First-principles data

WMoSSe3 (Cm), W(Mo)^{0} (next to 3 S and 3 Se), 24-atom cell, from the pure elements by GGA-PBE (remark: doubtful: it includes the strain energy of another functional's geometry) → defect formation energy 0.2 eV
SnS2 (Fd-3m), (001) surface plane, 10.6 Å film by PBE0@PBE → calculated min. direct gap 2.484 eV [expt.: bulk SnS2 (CdI2 type (C6), P-3m1): smallest direct gap = 2.88 eV (direct transition, optical absorption)]
SiGe (Imm2), N(Ge), under -1% of biaxial strain in the (001) plane ({100} on the underlying tetragonal axes), 1 in 16 by GGA-PBEsol → average distance from the impurity site to the 4 nearest atoms 2.211 Å, change in average atomic volume -5.295 %
RuCo4 (C2/m), (001) surface plane, 10.5 Å film by GGA-PBEsol → mean NN distance 2.417 Å, slab thickness between the outermost nuclei 9.327 Å, shortest nearest-neighbor distance 2.403 Å